Computed values

Formula; Space group; System; Functional; Remark; Calculated widest band gap in the vicinity of the Fermi level [eV]; expt.
wolframite-type magnesium tungsten oxide; P2/c; substitutional Ti impurity at the W site, substitution level 1/8; hybrid DFT (HSE06); doubtful; 2.461; undoped MgWO4 (wolframite, P2/c): band gap = 4.06 eV (direct, optical absorption)